Calculated properties

compound, symmetry, method, remark, energy of mixing from Na3LiBr4 and Na3LiCl4 in the P-43m structure [meV/atom]
Na3LiBrCl3, R3m, AM05, doubtful: it includes the strain energy of another functional's geometry, 2.426